Calculated properties

## Pb$_2$CoTeO$_6$ (R$\bar{3}$, rhombohedral), +3.6% [0001] uniaxial strain
LDA results
net magnetization: 0.30 μB/atom

## Hf$_3$Cr$_2$C$_2$N$_3$ (I4mm, tetragonal)
PBEsol results
net magnetization: 0.48 μB/atom

## Mn$_2$OsSi (F$\bar{4}$3m, cubic), lattice parameters set to Mn$_2$FeSi values
PBEsol results
net magnetization: 0.50 μB/atom

## CoPtAl$_2$ (P2$_1$, monoclinic)
HSE06 results
net magnetization: 0.28 μB/atom

## FeP (I4/mmm, tetragonal)
rMS-RPBEl results
net magnetization: 0.00 μB/atom

## B2 CoSi, -0.5% [111] uniaxial strain
PBEsol results
net magnetization: 0.24 μB/atom

## V$_3$NbCo$_2$ (P4/mmm, tetragonal)
LDA results
net magnetization: 0.00 μB/atom

## NpAl$_3$ (Pm$\bar{3}$m, cubic)
r2SCAN results
remark: not the ground state
net magnetization: 0.89 μB/atom

## NbMoF$_6$ (P4/mmm, tetragonal)
PBEsol results
remark: doubtful: the cell isn't fully relaxed
net magnetization: 0.17 μB/atom

## CrCu$_3$ (Pm$\bar{3}$m, cubic), lattice parameters set to CrIr$_3$ values
LAK results
net magnetization: 1.11 μB/atom

## BaLaMn$_2$S$_5$ (P4/mmm, tetragonal), at p = 8 GPa
WC results
net magnetization: 0.72 μB/atom

## PdCrTe$_4$ (P2/m, monoclinic)
r2SCAN results
net magnetization: 0.46 μB/atom

## NbCo$_6$Mo (P4/mmm, tetragonal)
mBEEF results
net magnetization: 0.67 μB/atom

## PdMnO$_2$ (R$\bar{3}$m, rhombohedral)
PBEsol results
net magnetization: 0.53 μB/atom

## Fe14AlSn (Cmmm), -1% biaxial strain in the (010) plane
r2SCAN results
net magnetization: 2.29 μB/atom

## Fe$_3$Co$_2$Pt$_6$Ni (Amm2, orthorhombic), at p = 4.5 GPa
r2SCAN results
net magnetization: 1.38 μB/atom